Computed values

compound & symmetry & system & observed & theory & result \\
\hline
La2PtPdBi2 & R3m & - & - & SevenNet-0 (machine-learned potential) & lowest optical phonon at the zone centre (negative if imaginary) 46.51 cm⁻¹ \\
InGaSTe2 & - & sheet & - & PBEsol & lowest optical phonon at the zone centre (negative if imaginary) 32.07 cm⁻¹ \\
Mo$_{2}$GaLiO$_{8}$ & No. 2 & (010)-plane biaxial strain: -2.4% & - & r2SCAN & lowest optical phonon at the zone centre (negative if imaginary) 77.03 cm⁻¹; mean electronic relative permittivity 3.662; long-wavelength refractive index (mean over directions) 1.914 \\
Pd2Co3 & R-3m & - & - & MACE-MPA-0 (machine-learned potential) & lowest optical phonon at the zone centre (negative if imaginary) 68.97 cm⁻¹ \\
Sn$_{3}$MoS$_{7}$Te & No. 160 & - & - & SevenNet-0 (machine-learned potential) & lowest optical phonon at the zone centre (negative if imaginary) 42.31 cm⁻¹ \\
wurtzite gallium(III) nitride & No. 186 & (0001)-plane biaxial strain: +2% & unstrained GaN (wurtzite, P63mc): electronic permittivity 5.4, refractive index 2.35 (at 1000 nm) & PBEsol & lowest optical phonon at the zone centre (negative if imaginary) 140.1 cm⁻¹; mean electronic relative permittivity 6.020; long-wavelength refractive index (mean over directions) 2.454 \\
Ga2TeSe & R3m & +1% biaxial strain in the (0001) plane & - & LDA & lowest optical phonon at the zone centre (negative if imaginary) 50.83 cm⁻¹ \\
WTa & No. 65 & +2.4% equibiaxial strain in (001), other strain components zero & - & PBEsol & lowest optical phonon at the zone centre (negative if imaginary) 138.5 cm⁻¹ \\
SnSi4C2Ge3 & Cm & - & - & SevenNet-l3i5 (machine-learned potential) & lowest optical phonon at the zone centre (negative if imaginary) 70.45 cm⁻¹ \\
Cu3Au-type Ni$_{3}$Mn & - & - & - & PBE & lowest optical phonon at the zone centre (negative if imaginary) 207.7 cm⁻¹ \\
Th$_{2}$N$_{2}$Se & No. 139 & constrained to the Th$_{2}$N$_{2}$Te lattice & - & r2SCAN & lowest optical phonon at the zone centre (negative if imaginary) -27.38 cm⁻¹; mean electronic relative permittivity 7.508; long-wavelength refractive index (mean over directions) 2.740 \\
PbLa$_{3}$ & No. 221 & - & - & PBE & lowest optical phonon at the zone centre (negative if imaginary) 72.26 cm⁻¹ \\